monoclinic Ir2B3 (space group C2/m, #12) by r2SCAN -> states at Fermi level with spin-orbit coupling 0.28 per eV per atom, cohesive energy with spin-orbit coupling 6.36 eV/atom
Ba8RhPd2Pt (space group Cmmm) by r2SCAN -> states at Fermi level with spin-orbit coupling 0.45 per eV per atom